Calculated properties

| Compound | Symmetry | System | Functional | Remark | Result |
|---|---|---|---|---|---|
| gaseous ZrCl3(NEtMe) | - | name: trichloro(ethylmethylamido)zirconium | ωB97X-D3(BJ) | - | Hirshfeld charge on the Zr atom 0.62 e; least positive Hirshfeld charge on one Cl atom -0.22 e; most positive Hirshfeld charge on one Cl atom -0.19 e; Hirshfeld charge on the ethylmethylamido ligand 0.00 e |
| wurtzite GaN | P63mc | Ni on Ga's site, charge 0, spin 3/2, about C3v symmetry, nucleus: Ga with 4 N at 1.95 Å, 5.18 Å from the atom with the most spin | HSE | - | quadrupole coupling eQVzz/h of ⁶⁹Ga 1.85 MHz; field-gradient asymmetry η 0.00; net spin on the atom (in its Voronoi cell) -0.001 electrons |
| gallium-doped tetragonal Hf0.5Zr0.5O2 (space group P42/nmc) with Ga on 6.25% of its cation sites and compensating vacancies on 1.56% of its O sites | - | +1% biaxial strain relative to the polar phase's (111) plane, lowest-energy orientation for this phase, one Hf15Zr15Ga2O63 SQS cell | LDA | not checked against measurements; the tetragonal cell is distorted, and is tetragonal only on average | shortest edge of the pseudocubic cell 5.022 Å; middle edge of the pseudocubic cell 5.032 Å; longest edge of the pseudocubic cell 5.131 Å |
| H3O⁺-assisted hydrolysis of Si(OSiH3)3–CH3 (a cluster mimicking low-k organosilica) at the Si–C bond in water | - | 3 additional explicit water molecules, 1 M etchant, direct pathway without adduct formation | B3LYP-D4/C-PCM | this method missed its lab check; probably too high, as the hydronium must stay beside the bond | Gibbs energy rise at 25 °C (between the two points that set ωB97M-V's barrier) 201.0 kJ/mol |
| Ag | Fm-3m, no. 225 | (7 7 -1) surface, unreconstructed (110) vicinal | RPBE on rescaled PBEsol geometries | not checked against measurements | work function 3.96 eV |
| gas-phase dissociative ionization e⁻ + Et2S2 → CH3CH2SS + C2H5⁺ + 2 e⁻ | - | parent molecule: diethyl disulfide | CCSD(T)//ωB97X-D3(BJ) | not checked against measurements | thermochemical threshold energy at 0 K 10.57 eV |
| InGaZnO4 in the amorphous state | - | Zn atom (with a share of the trapped electrons; neighbours O at 2.10, 2.12, 2.15 and 2.20 Å; nearest metal In at 2.86 Å; 2.15 Å from the defect) at an O vacancy holding one H (charge -1; as H on metal; the missing O was bonded to 1 In, 1 Ga and 1 Zn; nearest metals In at 1.9 Å, Ga at 2.1 Å, Zn at 2.1 Å, Ga at 2.8 Å and Ga at 3.2 Å) | HSE06 on r2SCAN geometries | such values missed their lab check; a learned potential made the glass; it may ionize in a larger cell; metals trap two of the electrons, and in HSE06 such forms are almost never as stable as charge +1 | quadrupole coupling C_Q of ⁶⁷Zn 12.2 MHz; field-gradient asymmetry η 0.25 |
| H-terminated Si(110) (one H per top-layer Si atom) | - | reaction PCl3 → PCl2* + Cl* (opening one of the surface's Si-Si bonds), 1.25 nm² surface unit cell | optB88-vdW//r2SCAN+rVV10 | r2SCAN+rVV10 missed its lab check on barriers | activation barrier (from the adsorbed state) 2.05 eV; transition-state energy (relative to the separated reactants) 1.65 eV |
| fcc Rh Σ7(321)[-111] symmetric tilt GB with B solute | - | interstitial occupancy, solute areal density of 3.7×10¹⁴ cm⁻² | PBEsol + Landauer transport | the same calculation in r2SCAN missed its lab check on pure metals' clean boundaries; may not be converged | specific resistance added to the clean boundary's -0.025 fΩ m²; specific resistance 0.482 fΩ m²; mean electron reflection probability 52.5 %; Landauer conductance per area 1.089 ×10¹⁵ S/m² |
| Ti2AlN | P63/mmc | Al migration by the vacancy mechanism, self-diffusion | RPBE on r2SCAN geometries | the same calculation in r2SCAN missed its lab check; diffusion in real samples may be far faster | activation energy of diffusion with equilibrium vacancies (against bulk Al) 3.65 eV |
| gaseous MoF3Cl | - | name: chlorotrifluoromolybdenum | PBE0-D3(BJ)//ωB97X-D3(BJ) | not checked against measurements | vertical ionization energy 9.69 eV; adiabatic ionization energy 9.29 eV; vertical electron affinity 1.07 eV; adiabatic electron affinity 2.37 eV; anion vertical detachment energy 3.91 eV |
| the gas-phase reaction GeHMe3 → GeMe3 + H | - | - | CCSD(T)//PBE0-D3(BJ) | - | bond dissociation enthalpy at 298 K 362.3 kJ/mol |
| wurtzite AlN with oxygen substituted on 6.25% of anion sites and a compensating cation-vacancy concentration of 2.08% of cation sites | - | epitaxial (0001) film, in-plane biaxial strain of -2%, Al47N45O3 supercell | LDA | the same calculation in r2SCAN+rVV10 missed its lab check | optical permittivity perpendicular to c 4.30; optical permittivity along c 4.55 |
| CH3NC(CH3)(O)NCH3 on Co(0001) | - | - | optB88-vdW//rev-vdW-DF2 | the same calculation in rev-vdW-DF2 missed its lab check | formation energy (against CH4(g), NH3(g), H2O(g) and H2(g)) 3.96 eV |
| O_Te–V_Te complex with the vacancy across the layer in free-standing monolayer 2H-MoTe2 | - | - | r2SCAN+rVV10 | such values missed their lab check | transition level above valence band (+2/+1) -0.44 eV; transition level below conduction band (+2/+1) 1.61 eV; transition level relative to the vacuum level (+2/+1) -5.51 eV; transition level above valence band (+1/0) -0.13 eV; transition level below conduction band (+1/0) 1.30 eV; transition level relative to the vacuum level (+1/0) -5.21 eV |
| gas-phase reaction Al(Me-amd)Cl2 → Al(CH3NC(CH3)NCH2)Cl2 + H | - | Me-amd: N,N'-dimethylacetamidinate | PBE0-D3(BJ) | not checked against measurements | reaction enthalpy at 298 K 354.0 kJ/mol; reaction entropy at 298 K and 1 bar 104 J/(mol K) |
| Al3Sc | Pm-3m, no. 221 | He_i defect, in a 1 bar helium atmosphere, barring compound formation | r2SCAN+rVV10 on rescaled r2SCAN geometries | not checked against measurements | log10 of the solubility in He atoms per host atom (100 °C) -48.4; log10 of the solubility in He atoms per host atom (400 °C) -29.9; log10 of the solubility in He atoms per host atom (800 °C) -21.3 |
| hcp-Ru STGB (10-11)[1-210] with Co solute | - | 0.66 nm² per solute atom | RPBE | the same calculation in r2SCAN missed its lab check | segregation energy from a substitutional site in bulk Ru (negative if bound) (most stable site) -0.37 eV |
| a-In–Ga–Zn–O with cation ratio In:Ga:Zn = 1:2:1 | - | Ga atom (with a share of the trapped electrons; neighbours O at 1.86, 1.87 and 1.87 Å; nearest metal Ga at 2.58 Å; 1.6 Å from the defect) at an O vacancy (charge 0; the missing O was bonded to 2 Ga and 1 Zn; nearest metals Ga at 1.5 Å, Ga at 1.6 Å, Zn at 2.1 Å, Zn at 3.4 Å and Ga at 3.5 Å) | HSE06 on r2SCAN geometries | such values missed their lab check; a learned potential made the glass | quadrupole coupling C_Q of ⁷¹Ga 6.4 MHz; field-gradient asymmetry η 0.39 |
| AlN in the amorphous state | - | one Ne atom | PBE0-D3(BJ) on r2SCAN+rVV10 geometries | not checked against measurements; a learned potential made the glass; in some cells counted from a lower form of the glass | solution energy at the lowest site (from the free gas, negative if bound, median over 5 cells) 1.14 eV |
| CH3CH(CH3)O(ads) → CH3C(CH3)O(ads) + H(ads) on Al3Ti(110) | - | - | non-spin-polarized r2SCAN+rVV10//rev-vdW-DF2 | the same calculation in rev-vdW-DF2 missed its lab check; these minima needn't be the lowest | forward barrier from the local minimum just before the transition state 1.715 eV; reverse barrier from the local minimum just after the transition state 0.457 eV |
| hcp Hf twin boundary with twin plane (31-42) | - | - | LAK + Landauer transport | the same calculation in r2SCAN missed its lab check; may depend on the cell's size | specific resistance 3.32 fΩ m²; mean electron reflection probability 62.8 %; Landauer conductance per area 0.1891 ×10¹⁵ S/m² |
| 3C-GaP | - | interstitial N diffusion, path: the lowest for long-range travel, charge -1 | r²SCAN | not checked against measurements | lowest principal value of the saddle's elastic dipole less the ground state's orientation average (positive if it expands the crystal) -4.7 eV; middle principal value of the saddle's elastic dipole less the ground state's orientation average (positive if it expands the crystal) 2.6 eV; highest principal value of the saddle's elastic dipole less the ground state's orientation average (positive if it expands the crystal) 3.1 eV |
| tetragonal perovskite BaTiO3 | - | Si_i defect, chemical potentials referenced to the elemental phases | HSE | the perfect host is probably unstable at 0 K; a lower state may be missing; not checked against measurements | formation energy with Fermi level in mid gap -1.57 eV; most stable charge with Fermi level in mid gap 4 e; formation energy with Fermi level at valence band top (charge +4) -8.31 eV |